[optB88-vdW//rev-vdW-DF2] the reaction CHC* + O* → C2* + OH* on Mo(111) (remark: the same calculation in rev-vdW-DF2 missed its lab check): reaction barrier referenced to the separately adsorbed reactants = 0.97 eV